Calculated properties

At the hybrid DFT (HSE06) level, AlInPSb (space group P3m1) shows an average electron effective mass of 0.14 m0.

According to HSE03, the (100) surface of YNiCuSi2 (space group I-4m2) (11.8 Å film) (remark: doubtful: it includes the strain energy of another functional's geometry) has an E_surf of 1.85 J m-2.

At the PET-MAD-S 1.6 (machine-learned potential) level, CuFrLi2Na2P2 (space group C2/m) shows a Debye temperature ΘD from the average sound velocity of 195.9 K.

At the DFT (PBEsol) level, Co8P8Se3Te5 (space group P1) shows a ΔEf of -0.46 eV per atom.